At the r²SCAN level, Mo2CoNiPt3 in C2/m shows a mean atomic volume of 13.9 A^3/atom.
In the lab, LaO3Rh (Pnma) shows a band gap of 1.6 eV (perovskite, approximate value). According to HSE, orthorhombic LaO3Rh in Pnma, orthorhombic has a calculated electronic band gap of 2.13 eV.
At the r²SCAN level, ScGaN2 in P3m1 shows a formation energy per atom of -1.23 eV/atom.
At the r²SCAN+U level, rhombohedral Ca4O5Ti in R-3, rhombohedral shows a mean atomic volume of 13.3 A^3/atom.
According to r²SCAN, orthorhombic MgPtSn2 in Imm2, orthorhombic has a density ρ of 7.71 g/cc, an energy above the convex hull of competing phases of 125 meV atom⁻¹, a cohesion energy of 3.90 eV/atom and an electronic density of states at the Fermi level N(E_F) of 0.35 per eV per atom.
According to r²SCAN, monoclinic Ba2FeN3Sr in P2_1/m, monoclinic has a mean atomic volume of 21.4 A^3/atom.
According to spin-polarised G₀W₀@HSE06 (with PBEsol+U's spin-orbit coupling added), monoclinic Mg5O6V in C2/m, monoclinic (start: HSE06) has a HSE06+G0W0 band gap with spin-orbit coupling of 4.42 eV, a conduction-band-edge exchange splitting ΔE_ex (G₀W₀/HSE06 + SOC) of 0.00 eV and an offset of the lowest unoccupied d level above the conduction band edge from HSE06-based G₀W₀ including spin-orbit coupling of 1.82 eV.
At the r²SCAN+rVV10 level, a (110) slab of tetragonal CuK2O4Ti in P-4n2, tetragonal (remark: may be polar) shows a surface formation energy of 0.63 J m⁻².
According to r²SCAN, the (100) surface of Pb2AlOsO6 in Fm-3m has a surface formation energy of 0.97 J m⁻².
According to r²SCAN, Ti4SiN3 in P63/mmc has a density ρ of 4.99 g/cc, an energy above the convex hull of competing phases of 32 meV atom⁻¹, a cohesion energy of 6.34 eV/atom and an electronic density of states at the Fermi level N(E_F) of 0.45 per eV per atom.
At the r²SCAN+rVV10 level, monoclinic AuBiZn2 in P2_1/m, monoclinic shows a density ρ of 10.92 g/cc, an energy above the convex hull of competing phases of 25 meV atom⁻¹ and an electronic density of states at the Fermi level N(E_F) of 0.21 per eV per atom.
At the r²SCAN level, the (101) surface of Ba2SrCu3O7 in Pmmm shows an E_vac − E_F of 4.13 eV.
At the r²SCAN+U level, CoFeF6 in P6/m shows a magnetization allowing for noncollinear spins of 0.00 T and a net moment per magnetic atom from an unconstrained noncollinear calculation of 0.00 μ_B.
At the r²SCAN level, RaMn2N2 in I-4m2 shows a maximum atomic magnetic moment μ_max of 3.16 μ_B, a J_s of 0.00 T, a magnitude of the spin polarisation P at the Fermi energy of 0.00 % and an energy of the lowest non-ferromagnetic order relative to the ferromagnetic state of -71 meV per magnetic atom.
At the r²SCAN level, cubic CoGeMn3 in P2_13, cubic shows a density ρ of 7.35 g/cc, an energy above the convex hull of competing phases of 65 meV atom⁻¹, a cohesion energy of 3.81 eV/atom and an electronic density of states at the Fermi level N(E_F) of 0.46 per eV per atom.
At the HSE level, tetragonal InLi5Te4 in P-42m, tetragonal shows a calculated smallest valence-to-conduction band separation at the same k-point of 1.49 eV.
According to r²SCAN, tetragonal AgGeSn2Ta2TiZn in I4, tetragonal has a formation energy per atom of -0.16 eV/atom.
According to r²SCAN+rVV10, monoclinic Mn5S8 in C2/m, monoclinic has a formation energy per atom of -0.87 eV/atom.
At the r²SCAN level, tetragonal Ca3S3Sb2 in P4/nmm, tetragonal shows a mean atomic volume of 25.7 A^3/atom.
According to r²SCAN+rVV10, hexagonal Cd3Cu7Ni5Sc3 in P6_3mc, hexagonal has a formation energy per atom of -0.28 eV/atom.
At the r²SCAN level, monoclinic CuO3Zr in Pc, monoclinic shows a density ρ of 5.97 g/cc and a cohesion energy of 6.14 eV/atom.
According to HSE, tetragonal AlO2PS2 in P4_2/m, tetragonal has a calculated electronic band gap of 4.34 eV.
At the r²SCAN+rVV10 level, monoclinic As2Mn2Mo in C2/m, monoclinic shows a formation energy per atom of -0.34 eV/atom.
At the r²SCAN+rVV10 level, the (010) surface of NdTh2Sb3Te in Cc shows a surface formation energy of 1.04 J m⁻².
According to r²SCAN+rVV10, tetragonal GeS5V2 in P-4m2, tetragonal has a density ρ of 3.69 g/cc, an energy above the convex hull of competing phases of 26 meV atom⁻¹ and a cohesion energy of 4.57 eV/atom.
At the r²SCAN level, Mn3Al2B in P4132 shows a formation energy per atom of -0.23 eV/atom.
At the r²SCAN+DMFT at 600 K with a fixed double counting level, orthorhombic CrN3Ti2 in Immm, orthorhombic (double counting: fixed, bands: r2scan, kelvin: 600) shows a DMFT magnetic-ion character of the band-edge states (lesser of the two edge values, 0 if there is no gap or a broad band defines it) of 0.00 %.
According to HSE, monoclinic Fe3MnO12Y4 in P2_1/c, monoclinic has an average altermagnetic splitting ⟨ΔE⟩ from HSE06 of 0.180 eV.
Experimentally, CrS (monoclinic, C2/c) has an ordered moment of 3.4 μB (for Cr, neutron diffraction). At the r²SCAN level, hexagonal CrS in P6_3/mmc, hexagonal shows a maximum atomic magnetic moment μ_max of 3.34 μ_B, a J_s of 0.00 T, a magnitude of the spin polarisation P at the Fermi energy of 0.00 % and an energy of the lowest non-ferromagnetic order relative to the ferromagnetic state of -85 meV per magnetic atom.
At the r²SCAN+rVV10 level, a (3-1-21) slab of rhombohedral O13PdTe6 in R-3, rhombohedral (remark: perhaps lowered by a distortion) shows a surface formation energy of 0.59 J m⁻².
According to r²SCAN, triclinic B6Be2O11 in P-1, triclinic has a formation energy per atom of -2.63 eV/atom.
According to r²SCAN+rVV10, Hf2SnO5 in P21/c has a total magnetic moment per atom of 0.00 μB per atom.